DFT results

compound	symmetry	case	theory	remark	result
AlIn3NSb3	R3m	+2.4% biaxial strain in the (0001) plane, other dimensions held	PBEsol	-	calculated band gap 0.00 eV
PbO	-	sheet	LDA	-	electron affinity χ 2.44 eV
2H-moly disulfide	-	at 1 GPa	B3PW91	-	calculated band gap 1.80 eV
manganese thiophosphate	-	isolated sheet	HSE06	not the ground state	largest local spin magnetic moment μ_spin 4.434 μB
Cu₂Cd₃P₁₀	R3m	-1% uniaxial strain along [1-100]	PBEsol	-	cell length a 7.337 angstrom; length of lattice vector c 17.99 angstrom; volumetric mass density 4.566 g/cm^3; nearest-neighbor distance averaged over all atoms 2.269 angstrom; minimum first-shell coordination distance d_min of P 2.183 angstrom; longest P–neighbour distance in the first coordination sphere 2.297 angstrom
WMo₂Si₆	C222	-	PET-OMAD-S (machine-learned potential)	-	volume per atom 13.2 Å³ per atom
La₃In₄Cl	I4/mcm	-	PET-OMat-S (machine-learned potential)	-	volume per atom 28.5 Å³ per atom
ordered Cd₀.₅Hg₀.₅S	P3m1	+1.5% biaxial strain in the (0001) plane	PBE	-	lowest optical-branch frequency at the BZ center (negative for an imaginary mode) 33.53 cm-1
selenium disulphide	C2	+2% biaxial strain in the (010) plane, other dimensions held	PBE+D3(BJ)	-	nearest-neighbor distance averaged over all atoms 2.150 angstrom; minimum first-shell coordination distance d_min of Se 2.281 angstrom; longest Se–neighbour distance in the first coordination sphere 2.420 angstrom
LiBeSb	P6₃/mmc	-	PET-MAD-S 1.6 (machine-learned potential)	-	formation energy -0.26 eV atom⁻¹
InGaZnO4	R3m	+2% biaxial strain in the (0001) plane	r2SCAN	-	volume per atom 11.9 Å³ per atom
NbCoSi₂	Pmmm	on the lattice of HfCoSi2	PBE	-	average DOS within approximately ±0.2 eV of the Fermi level 0.787 states/eV per atom; Fermi-surface average of v_F 2.756 10⁵ m/s; largest local spin magnetic moment μ_spin 0.000 μB